Simulation summary

1. otherwise bare InAs(110), reaction CH3* → CH2* + H* (decomposition of an adsorbed fragment; the group's H moves to a surface As atom that is bonded to its site, and its C atom bonds to a surface In atom that is two bonds from its site) at two bonded surface atoms (In-CH3 and As-H), periodic surface cell, 1.57 nm²: transition-state theory on ωB97M-V//r2SCAN+rVV10 (remark: r2SCAN+rVV10 missed its lab check on barriers) log10(k/s⁻¹) at 400 °C -14.1, log10(k/s⁻¹) at 550 °C -9.2, log10(k/s⁻¹) at 700 °C -5.7
2. wurtzite AlN (P63mc), interstitial N next to interstitial N, charge -1, C1 symmetry, local vibrational mode: the highest of 3 found about its light atoms, mainly a stretch of N-N: r2SCAN meta-GGA (remark: the defect has a further local mode, which wasn't calculated) harmonic vibrational frequency 1264 cm^-1, harmonic LVM frequency (defect nitrogen pair as ¹⁵N¹⁵N instead of ¹⁴N¹⁴N) 1222 cm^-1
3. single-layer α-In2Se3-structured Al2Se2Te with atomic planes Se/Al/Se/Al/Te from the bottom up, reversed form, fourfold metal above, in the cell of the polar form with fourfold metal below: r2SCAN+rVV10 (remark: not checked against measurements) shortest Al–Se interatomic distance for Al with 6 neighbours 2.52 Å, longest Al–Se contact around Al in 6-fold coordination 2.73 Å, r(Al–Se) at the 4-coordinate Al site 2.31 Å, r(Al–Te) at the 4-coordinate Al site 2.61 Å
4. copper dialuminide (CuAl2) (I4/mcm), yttrium diffusion via vacancies, at an Al lattice site with a paired Al vacancy, rich limits bounded by the pure elements or by spontaneously forming vacancies, no competing compounds included: RPBE on r2SCAN geometries (remark: the same calculation in r2SCAN missed its lab check; an upper bound; diffusion in real samples may be far faster) diffusion activation energy at the equilibrium vacancy concentration under Cu-rich conditions 1.64 eV, diffusion activation energy at the equilibrium vacancy concentration under Al-rich conditions 1.86 eV